First-principles data

| formula | space group | case | theory | remark | result |
|---|---|---|---|---|---|
| TaCo2B4 | Immm | neutral O interstitial, 35-atom cell, from the pure elements | hybrid DFT (HSE06) | doubtful: it includes the strain energy of another functional's geometry | formation energy E_f 4.2 eV |
| wurtzite BeO | - | O-site P (P(O)), on 1 of 36 sublattice sites | optB86b-vdW | - | total spin magnetic moment of the cell 1 μ_B; maximum spin magnetic moment on a single atom 0.325 μ_B |
| Sr3VPO8 | R3m | - | PET-OMAD-S (machine-learned potential) | - | bulk elastic modulus 88 GPa |
| MoRu4Co3 | Cmm2 | Mo-site Ta (Ta(Mo)), on 1 of 4 sublattice sites | DFT (r2SCAN) | - | cell length a 5.340 Å; cell length b 8.339 Å; c 4.608 Å; average of the 12 shortest interatomic distances from the doping site 2.663 Å; relative variation of the volume per atom 0.597 % |
| MgIrCuAl | F-43m | Pd substituting for Ir, 1 in 8 | DFT (r2SCAN) | doubtful | DOS within ~0.4 eV of EF 0.357 states/eV per atom |
| (001) Ba4GeBr4 surface | C2/m | d_slab = 10.0 Å | rev-vdW-DF2 | - | ionization potential (IP) 3.3 eV |
| Nb4AlC2As | P-6m2 | - | optB86b-vdW | - | DOS within ~0.4 eV of EF 0.382 states/eV per atom |
| ordered Mg0.1Cd0.1Zn0.8Te | P1 | neutral vacant Te site (Va(Te)) (site 9 of 10), pure-element reservoirs, 40-atom supercell | DFT (r2SCAN) | - | formation energy E_f 3.3 eV |
| SbFeO2F2 | C2/c | Sb-site Hf (Hf(Sb)), on 1 of 6 sublattice sites | r²SCAN+rVV10 | doubtful | total spin magnetic moment of the cell 0.001 μ_B; maximum spin magnetic moment on a single atom 4.063 μ_B |
| L10 NiFe | P4/mmm | Ni-site Re (Re(Ni)), 25% Re-doped | DFT (r2SCAN) | - | DOS within ~0.4 eV of EF 0.875 states/eV per atom; spin polarisation near the Fermi level -4.39 %; total spin magnetic moment of the cell 10.83 μ_B; maximum spin magnetic moment on a single atom 2.640 μ_B |
| (110) RbHgF2Br surface | P21/m | d_slab = 3.9 Å | GW (G0W0@r²SCAN) | - | calculated direct band gap 7.220 eV |
| K2PtC6N6 | P-31m | B substituting for C, 1 in 18 | vdW-DF2 | - | total spin magnetic moment of the cell 1 μ_B; maximum spin magnetic moment on a single atom 0.497 μ_B |
| Tl2MnSiSe4 | I-42m | (100) surface, 4.0 Å film | DFT (r2SCAN) | not the ground state | maximum spin magnetic moment on a single atom 4.454 μ_B |
| TiSnS3Se | - | neutral vacant Ti site (Va(Ti)) in a sheet, calculated in a cell of 36 atoms | HISS | - | calculated widest gap in the density of states around EF 1.023 eV; calculated energy gap between occupied and unoccupied states 1.023 eV |
| MnFe2Pt2Ni | P4/mmm | - | vdW-DF2 | not the ground state | DOS within ~0.2 eV of EF 0.796 states/eV per atom; spin polarisation near the Fermi level -48.09 %; maximum spin magnetic moment on a single atom 3.615 μ_B |
| ordered WS1.4Se0.6 | Cm | - | HSE06+D3(BJ) | doubtful: it includes the strain energy of another functional's geometry | formation enthalpy -0.9 eV per atom |
| Si6CGe5 | C222 | neutral Ge self-interstitial (Ge(i)), calculated in a cell of 24 atoms | hybrid DFT (HSE06) | - | calculated energy gap between occupied and unoccupied states 0.000 eV |
| MgRuGa | - | (110) film, about 14 Å thick | HISS | - | WF 4.2 eV |
| ReOCl4 | I4 | O-site N (N(O)), on 1 of 5 sublattice sites | GW (G0W0@r²SCAN) | doubtful | calculated widest gap in the density of states around EF 1.408 eV; calculated energy gap between occupied and unoccupied states 1.408 eV |
| ordered YNiAl1.5Ga0.5 | Cm | - | MACE-MPA-0 (machine-learned potential) | - | volume per atom 18 Å3/atom |
| ordered Cs0.2Rb0.8F | C2/m | - | DFT (r2SCAN) | - | volume per atom 23 Å3/atom |
| LaPt4Pd | P-6m2 | Pd-site Li (Li(Pd)), on 1 of 6 sublattice sites | SG4 | - | DOS within ~0.4 eV of EF 0.663 states/eV per atom |
| Cs2IrClBr5 | I4mm | neutral vacant Cs site (Va(Cs)), pure-element reservoirs, 36-atom supercell | DFT (r2SCAN) | - | formation energy E_f 5.0 eV |
| MnSbTe | - | neutral vacant Sb site (Va(Sb)) in a sheet, pure-element reservoirs, 36-atom supercell | DFT-PBEsol | - | formation energy E_f 1.4 eV |